First-principles data

Compound	Space group	System	observed	Theory	Remark	Result
TaSbO5	I4mm	-	-	AM05	doubtful	direction-averaged hole mass m_h (harmonic mean) 1.438 mₑ
barium lead titanium oxide (Ba₂PbTiO₆)	Pmm2, No. 25	-2.4% uniaxial strain parallel to [100]	-	revTPSS	doubtful	direction-averaged hole mass m_h (harmonic mean) 2.086 mₑ
gallium indium oxide (GaInO₃)	P6₃/mmc, No. 194	-	-	r²SCAN	-	direction-averaged hole mass m_h (harmonic mean) 1.549 mₑ
TiSi₃O₈	C2, No. 5	-	-	GGA-PBEsol	doubtful	direction-averaged hole mass m_h (harmonic mean) 2.453 mₑ
ordered Cd₀.₂₅Mg₀.₇₅O	P3m1, No. 156	sheared by +3.6% between the [0001] and [11-20] axes	-	GGA-PBE	-	direction-averaged hole mass m_h (harmonic mean) 1.211 mₑ; strain energy 1.862 meV atom⁻¹; shearing stress 1.241 GPa
bismuth iron aluminum oxide (Bi₂FeAlO₆)	R3, No. 146	+2.4% (11-20) biaxial strain, out-of-plane dimension fixed	-	GGA-PBE	doubtful	direction-averaged hole mass m_h (harmonic mean) 2.948 mₑ
ordered Mg₀.₅Zn₀.₅O	Cm, No. 8	at 12 GPa	-	mBJ	-	direction-averaged hole mass m_h (harmonic mean) 1.732 mₑ
Li2Sr6SbAsO12	R-3	+1.6% biaxial strain in the (11-20) plane, other dimensions held	-	GGA-PBEsol	doubtful	direction-averaged hole mass m_h (harmonic mean) 2.168 mₑ
GeSi₂O₆	C2, No. 5	+1% (001) biaxial strain, out-of-plane dimension fixed	-	mBJ	doubtful	direction-averaged hole mass m_h (harmonic mean) 4.044 mₑ
NbPO₅	P4/nmm, No. 129	-	-	r²SCAN	doubtful	direction-averaged hole mass m_h (harmonic mean) 2.008 mₑ
GeWO₅	I4mm, No. 107	-	-	GGA-PBE	doubtful	direction-averaged hole mass m_h (harmonic mean) 1.454 mₑ
Sn4SSeTe2	Pm	-	-	rev-vdW-DF2	-	direction-averaged hole mass m_h (harmonic mean) 0.178 mₑ
tantalum vanadium oxide (TaVO₅)	P2₁/m, No. 11	-	-	optB88-vdW	doubtful: the cell's symmetry or starting geometry may have kept it from a lower structure	direction-averaged hole mass m_h (harmonic mean) 2.668 mₑ
ZrGeO₄	Pmn2₁, No. 31	-	-	GGA-PBEsol	-	direction-averaged hole mass m_h (harmonic mean) 1.766 mₑ
calcite CaCO₃	R-3c, No. 167	-	-	LAK	-	direction-averaged hole mass m_h (harmonic mean) 2.701 mₑ
MoSSe	-	nanosheet, uniaxial strain of +1.5% in the sheet plane, transverse to the shortest primitive vector, no Poisson relaxation	-	GFN1-xTB (tight binding)	-	direction-averaged hole mass m_h (harmonic mean) 1.361 mₑ; strain energy 1.759 meV atom⁻¹; uniaxial stress (tension positive) 1.154 N/m
scandium indium aluminum nitride (Sc₅InAlN₇)	Cm, No. 8	ε_biax = -1.6% in the (001) plane	-	GGA-PBEsol	-	direction-averaged hole mass m_h (harmonic mean) 0.544 mₑ; strain energy 8.778 meV atom⁻¹; mean biaxial stress (tension positive) -7.924 GPa
PbSnTi2O6	P4/mmm	on the lattice of PbSnZr2O6	-	revTPSS	doubtful	direction-averaged hole mass m_h (harmonic mean) 0.481 mₑ
KLaHfTiO₆	F-43m, No. 216	at 6 GPa	-	r²SCAN	doubtful	direction-averaged hole mass m_h (harmonic mean) 1.285 mₑ
calcium hafnium nitride (Ca₄HfN₄)	P-1, No. 2	ε_biax = -1% in the (100) plane	-	r²SCAN	-	direction-averaged hole mass m_h (harmonic mean) 1.992 mₑ; strain energy 1.925 meV atom⁻¹; mean biaxial stress (tension positive) -1.678 GPa
potassium sodium gallium phosphide (K₂NaGaP₂)	Ibam, No. 72	-3% uniaxial strain parallel to [010]	-	GGA-PBE	doubtful	direction-averaged hole mass m_h (harmonic mean) 2.200 mₑ
ZnTe	F-43m	-	hole mass = 0.6 m_e (zincblende)	GGA-PBE	-	direction-averaged hole mass m_h (harmonic mean) 0.194 mₑ
rocksalt NaBr	-	-	-	PBE+D3(BJ)	-	direction-averaged hole mass m_h (harmonic mean) 0.969 mₑ
beta-NaFeO2-type ZnGeN₂	-	-	-	GLLB-SC	-	direction-averaged hole mass m_h (harmonic mean) 0.460 mₑ
SnSSe	-	sheet, +1.6% biaxial strain in its plane	-	GGA-PBE	doubtful	direction-averaged hole mass m_h (harmonic mean) 0.576 mₑ
strontium lead titanium oxide (SrPbTi₂O₆)	I4mm, No. 107	keeping the BaSrTi₂O₆ lattice	-	r²SCAN	doubtful	direction-averaged hole mass m_h (harmonic mean) 1.087 mₑ
Si₂N₂O	Cmc2₁, No. 36	-	-	r²SCAN	-	direction-averaged hole mass m_h (harmonic mean) 2.342 mₑ
Rb2SnPbI6	P4/mmm	-	-	GGA-PBEsol	-	direction-averaged hole mass m_h (harmonic mean) 0.058 mₑ
ordered Al₀.₂₅Ga₀.₇₅BNP	P-6m2, No. 187	ε_biax = +2% in the (0001) plane	-	optB88-vdW	doubtful	direction-averaged hole mass m_h (harmonic mean) 0.274 mₑ
Mo4S5Se3	Cm	-2.4% biaxial strain in the (100) plane	-	PBE+D3(BJ)	-	direction-averaged hole mass m_h (harmonic mean) 0.953 mₑ; strain energy 18.18 meV atom⁻¹; mean biaxial stress (tension positive) -6.760 GPa
wurtzite AlN	P63mc	+1.6% uniaxial strain along [0001], other dimensions held	-	revPBE	-	direction-averaged hole mass m_h (harmonic mean) 0.743 mₑ
HfSiC₂	P6₃mc, No. 186	-	-	AM05	-	direction-averaged hole mass m_h (harmonic mean) 1.309 mₑ